Computed values

At the optB88-vdW//rev-vdW-DF2 level, the reaction Rh(cod)(Cp)* → Rh(cod)* + (Cp)* on Rh(111) precovered with 1.3 (Cp) per nm² (1.57 nm² cell, cod: 1,5-cyclooctadiene) (remark: the same calculation in rev-vdW-DF2 missed its lab check on clean surfaces' barriers; the path may rise further; any barrier to entering the layer is left out; only an estimate, as no saddle converged) shows a transition-state level on the energy profile, with the gas-phase reactant as zero of -0.64 eV.
At the RPBE//rev-vdW-DF2 level, the reaction Ir(cod)(Cp)* → Ir(cyclo[CCH2CH2CHCHCH2CH2CH])(Cp)* + H* on Ir(211) precovered with 7.7 O per nm² (1.82 nm² cell, cod: 1,5-cyclooctadiene) (remark: the barrier may be too high, as the path starts above the reactants' lowest state; the barrier may be too low, as DFT didn't follow the whole path; any barrier to entering the layer is left out; DFT didn't follow the whole path) shows a transition-state level on the energy profile, with the gas-phase reactant as zero of 1.91 eV.
At the rev-vdW-DF2 level, the dissociation of adsorbed RhCl(CO)2 into adsorbed Rh(CO)2 and adsorbed Cl on the Si-terminated (011) surface of MnP-type RhSi (b < a < c setting) precovered with 12.6 H per nm² (slab area 1.58 × 10⁻¹⁴ cm² per cell) (remark: this method missed its lab check on clean surfaces' barriers; the layer rearranges into a higher form than its reference, and a lower one may exist) shows a transition-state level on the energy profile, with the gas-phase reactant as zero of -2.04 eV and a coverage-induced shift of the transition-state energy from its clean-surface value, both relative to the gas phase of 1.31 eV.
At the r²SCAN+rVV10//rev-vdW-DF2 level, bond cleavage in AlH(CH3)2* yielding Al(CH3)2* and H* on the Al/Ni-terminated (110) facet of NiAl decorated with Ni adatoms at 22.4 nm⁻² (slab area 0.94 × 10⁻¹⁴ cm² per cell) (remark: the same calculation in rev-vdW-DF2 missed its lab check on clean surfaces' barriers; may include the slab's own magnetism) shows a transition-state level on the energy profile, with the gas-phase reactant as zero of -3.02 eV and a coverage-induced shift of the transition-state energy from its clean-surface value, both relative to the gas phase of -0.98 eV.
According to RPBE//rev-vdW-DF2, the reaction Co(CH2CHCH2)(CO)3* → Co(CO)3* + CH2CHCH2* on Si-terminated CoSi2(111) precovered with 5.4 CH3 per nm² (1.49 nm² cell) (remark: the barrier may be far too high, as the path may not begin at the reactant's lowest pose; the surface itself rearranges; a lower path may have been missed) has a transition-state level on the energy profile, with the gas-phase reactant as zero of 1.70 eV.
At the rev-vdW-DF2 level, SiH3CH3* → SiH2CH3* + H* on Co-precovered Co/Si-terminated CoSi(100) (20.5 Co/nm²) (slab area 1.17 × 10⁻¹⁴ cm² per cell) (remark: this method missed its lab check on clean surfaces' barriers; only an estimate, as no saddle converged) shows a transition-state level on the energy profile, with the gas-phase reactant as zero of -2.13 eV and a coverage-induced shift of the transition-state energy from its clean-surface value, both relative to the gas phase of -1.12 eV.
According to RPBE//rev-vdW-DF2, the reaction Ti(CH3)Cl3* → Ti(CH3)Cl2* + Cl* on Al-terminated γ-TiAl(110) precovered with 8.8 Cl per nm² (1.37 nm² cell) (remark: the surface itself rearranges; counts from the reactant's rearranged layer; the top may be too high, as its layer is in a higher form than the reactant's; the search may have missed a lower arrangement of the layer; may include a further rebuilding of the surface; the layer is metastable; only an estimate, as no saddle converged) has a transition-state level on the energy profile, with the gas-phase reactant as zero of 4.93 eV.
According to r²SCAN+rVV10//rev-vdW-DF2, the reaction MoI4* → MoI3* + I* on Si-terminated Mo3Si(110) precovered with 14.8 H per nm² (1.35 nm² cell) (remark: the same calculation in rev-vdW-DF2 missed its lab check on clean surfaces' barriers; the layer rearranges into a higher form than its reference, and a lower one may exist) has a transition-state level on the energy profile, with the gas-phase reactant as zero of -2.71 eV and a coverage-induced shift of the transition-state energy from its clean-surface value, both relative to the gas phase of 0.80 eV.
At the RPBE//rev-vdW-DF2 level, H transfer to the surface (SiH3N(CH3)2* → SiH2N(CH3)2* + H*) on the Si-terminated NiSi2(111) slab with a preadsorbed Cl layer of 8.7 atoms nm⁻² (slab area 1.15 × 10⁻¹⁴ cm² per cell) (remark: the surface itself rearranges; the layer rearranges into a higher form than its reference, and a lower one may exist) shows a transition-state level on the energy profile, with the gas-phase reactant as zero of 2.50 eV.
At the RPBE//rev-vdW-DF2 level, the loss of one Cl atom from adsorbed MoCl5 to the Mo(321) surface, leaving MoCl4* and Cl*, at an aluminum precoverage of 5.4 atoms per nm² (slab area 1.11 × 10⁻¹⁴ cm² per cell) (remark: the top lies below the separated reactants or products) shows a transition-state level on the energy profile, with the gas-phase reactant as zero of -3.02 eV.
At the optB88-vdW//rev-vdW-DF2 level, the elementary step MoBr4* → MoBr3* + Br* on tetragonal MoSi2(112) (Si termination) with N(CH3)2 pre-adsorbed at 4.0 per nm² (slab area 1.24 × 10⁻¹⁴ cm² per cell) (remark: the same calculation in rev-vdW-DF2 missed its lab check on clean surfaces' barriers; the surface itself rearranges; the layer rearranges into a higher form than its reference, and a lower one may exist; the path may rise further; only an estimate, as no saddle converged) shows a transition-state level on the energy profile, with the gas-phase reactant as zero of 0.46 eV.
At the RPBE//rev-vdW-DF2 level, the reaction Ru(cod)(CO)3* → Ru(cyclo[CCH2CH2CHCHCH2CH2CH])(CO)3* + H* on Ru(0001) precovered with 7.5 O per nm² (1.59 nm² cell, cod: 1,5-cyclooctadiene) shows a transition-state level on the energy profile, with the gas-phase reactant as zero of 0.91 eV and a coverage-induced shift of the transition-state energy from its clean-surface value, both relative to the gas phase of 1.57 eV.